When Ba$_{2}$PtO$_{4}$ (space group I4/mmm) is calculated with r2SCAN meta-GGA, the volume is 15.7 Å³/atom.
When Sc3ZrSn2 (space group P-4m2) is calculated with r2SCAN meta-GGA, the net moment is 0.00 μB/atom.
We ran r2SCAN meta-GGA on Mn$_{9}$S$_{8}$ (space group Fm-3m) and found that its energy of formation is -0.92 eV/atom.
When Y$_{3}$Ir$_{2}$Ge$_{4}$ (space group C2/m) is calculated with r2SCAN meta-GGA, the states at the Fermi level per eV per atom of its element (Y 4d) is 0.23, the states at the Fermi level per eV per atom of its element (Ir 5d) is 0.31, the states at the Fermi level per eV per atom of its element (Ge 4s) is 0.014 and the states at the Fermi level per eV per atom of its element (Ge 4p) is 0.18.